crystal  system  method  Δ‡S at 298 K and 1 bar (singlet PES, referenced to separated reactants) [J/(mol K)]  zero-point energy correction to the activation enthalpy from separated reactants (singlet pathway) [kJ mol⁻¹]
the gas-phase protolysis Ru(MeCp)2 + HCl → Ru(MeCp)Cl + MeCpH  MeCpH: 1-methylcyclopentadiene  ωB97X-D3(BJ)  -137.3  8.8